Computed values

Formula & Case & Method & Nearest-neighbor Ag-Ru distance (shortest) [angstrom] & Nearest-neighbor Ag-Al distance (shortest) [angstrom] & q_Bader(Ag solute) [e] & Segregation-induced normal expansion of the grain boundary, relative to the undecorated boundary [angstrom] \\
\hline
Ag substituting for Al at the Σ3 (111)[1-10] symmetric tilt grain boundary in CsCl-type RuAl & 1.62 solute atoms per nm² & DFT (r2SCAN) & 2.73 & 3.12 & -0.11 & 0.04 \\